- LiVOF (space group P4/mmm): r2SCAN formation energy from the elements -2.54 eV/atom
- Cs6BiTeF (space group F-43m): r2SCAN formation energy from the elements -1.22 eV/atom
- MgClF (space group Pnma): PBE formation energy from the elements -2.65 eV/atom
- FeVO3(OH) (space group Cc): r2SCAN+U formation energy from the elements -1.87 eV/atom